DFT results

| formula | symmetry | case | functional | remark | a_iso(¹¹B) [MHz] | ¹¹B anisotropic hyperfine constant b (A∥ = a + 2b) [MHz] |
|---|---|---|---|---|---|---|
| BN | F-43m | Si on B's site, charge 0, spin 1/2, about C3v symmetry, nucleus: B with 4 N at 1.55 to 1.57 Å, 2.58 Å from the atom with the most spin, mean of 3 alike | HSE06 | this charge is never the stable one; the cell is far too small for this state; in a test radical the isotropic part was over 25% off the all-electron value | -0.31 | 0.69 |